DFT results

Compound  Method  Remark  Valence band offset ΔE_v (positive if lower in Si) [eV]  Conduction band offset ΔE_c (positive if lower in Si) [eV]
interface of Si0.5Ge0.5 grown on (001) silicon  r²SCAN  the alloy is an ordered stand-in  0.33  0.10